Simulation summary

According to r2SCAN+rVV10, HfGeSe3 in Pnma has a bulk modulus B0 of 26 GPa. At the DFT-r2SCAN level, intermetallic CaYGa4 in P6/mmm, hexagonal shows a bulk modulus B0 of 65 GPa. At the DFT-r2SCAN level, calcium monoaluminate in P2_1/m, monoclinic shows a bulk modulus B0 of 156 GPa. At the DFT-r2SCAN level, the barium rhodium silicide BaRhSi in P4/nmm, tetragonal shows a bulk modulus B0 of 33 GPa. According to DFT-r2SCAN, Nd2Sc13Hf15N30 in C2/m has a bulk modulus B0 of 236 GPa. At the DFT-r2SCAN level, titanium monosilicide in Pnma, orthorhombic shows a bulk modulus B0 of 154 GPa. At the r2SCAN+rVV10 level, Ga2Te3 in P42/mnm shows a bulk modulus B0 of 27 GPa. According to DFT-r2SCAN, the sodium beryllium nitride NaBeN in Cmce, orthorhombic has a bulk modulus B0 of 81 GPa. According to DFT-r2SCAN, the hafnium tantalum nitride Hf5TaN6 in C2/m, monoclinic has a bulk modulus B0 of 291 GPa. At the DFT-r2SCAN level, the scandium titanium nitride ScTi2N3 in P4/nmm, tetragonal shows a bulk modulus B0 of 260 GPa. According to DFT-r2SCAN, CsTi2As2O in Pmmn has a bulk modulus B0 of 26 GPa. According to DFT-r2SCAN, the niobium molybdenum carbide Nb2Mo2C3 in C2/m, monoclinic has a bulk modulus B0 of 228 GPa. At the DFT-r2SCAN level, intermetallic MgRhCuSn in F-43m, cubic shows a bulk modulus B0 of 129 GPa. According to DFT-r2SCAN, ScVGe in P4/nmm has a bulk modulus B0 of 121 GPa. According to r2SCAN+U, Ag3Ru2Sb(SO4)6 in P1, triclinic has a bulk modulus B0 of 43 GPa. At the r2SCAN+rVV10 level, NaThMg2P2N in P4/nmm, tetragonal shows a bulk modulus B0 of 64 GPa. According to r2SCAN+rVV10, cadmium tin diarsenide in P-4m2, tetragonal has a bulk modulus B0 of 58 GPa. At the DFT-r2SCAN level, Ti3BeGe4Sb2 in P4/nmm, tetragonal shows a bulk modulus B0 of 111 GPa. According to DFT-r2SCAN, ordered MoGe0.125Si1.875 in P4mm, tetragonal has a bulk modulus B0 of 217 GPa. At the DFT-r2SCAN level, the scandium titanium cobalt silicide ScTiCo2Si2 in P2_1/m, monoclinic shows a bulk modulus B0 of 149 GPa. According to r2SCAN+U, the strontium hafnium vanadium oxide Sr4HfV3O12 in Im-3m, cubic has a bulk modulus B0 of 187 GPa. According to r2SCAN+rVV10, ordered Zn2PBr0.5Cl0.5 in I-42m, tetragonal has a bulk modulus B0 of 54 GPa. At the DFT-r2SCAN level, barium acetylide in P3_121, trigonal shows a bulk modulus B0 of 39 GPa. At the DFT-r2SCAN level, Na2LiSi3B3 in P63/mcm shows a bulk modulus B0 of 71 GPa. According to DFT-r2SCAN, Gd2YAl3Si2O10N2 in I41/a has a bulk modulus B0 of 189 GPa. At the r2SCAN+rVV10 level, InMoAs22Te12Se24 in Pm, monoclinic shows a bulk modulus B0 of 27 GPa. At the DFT-r2SCAN level, the sodium niobium oxide Na13Nb4O17 in P-1, triclinic shows a bulk modulus B0 of 77 GPa. At the DFT-r2SCAN level, the potassium lithium vanadium oxide K2LiVO4 in C2/m, monoclinic shows a bulk modulus B0 of 41 GPa. According to DFT-PBEsol, the lanthanum zirconium nitride LaZr2N3 in Immm, orthorhombic has a bulk modulus B0 of 185 GPa. At the r2SCAN+rVV10 level, the lanthanum indium antimonide LaInSb in P4/nmm, tetragonal shows a bulk modulus B0 of 50 GPa. According to DFT-r2SCAN, the magnesium niobium oxide MgNb2O4 in Pnnm, orthorhombic has a bulk modulus B0 of 178 GPa. According to r2SCAN+U, NiFe5O9 in P-1 has a bulk modulus B0 of 208 GPa.